Simulation summary

* bixbyite indium sesquioxide in Ia-3, complex of Al at the In position and N at the O position, lowest formation energy configuration for each q: DD-r²SCAN (remark: the supercell may bias an open shell's anisotropy; not checked against measurements) slope of the formation energy with tensile biaxial strain in the (001) plane (charge 0, minimum over orientations) 78 meV/%, slope of the formation energy with tensile biaxial strain in the (001) plane (charge 0, maximum over orientations) 132 meV/%, slope of the formation energy with tensile strain under uniaxial stress along [110] (charge 0, minimum over orientations) 23 meV/%, slope of the formation energy with tensile strain under uniaxial stress along [110] (charge 0, maximum over orientations) 56 meV/%
* alpha-aluminium oxide, complex of N at the O position and N at the O position, lowest formation energy configuration for each q: HSE06 (remark: the supercell may bias an open shell's anisotropy; not checked against measurements) slope of the formation energy with tensile biaxial strain in the (001) plane (charge +2, Fermi level at the valence band top) -93 meV/%, slope of the formation energy with tensile strain under uniaxial stress along [100] (charge +2, Fermi level at the valence band top, minimum over orientations) -62 meV/%, slope of the formation energy with tensile strain under uniaxial stress along [100] (charge +2, Fermi level at the valence band top, maximum over orientations) -16 meV/%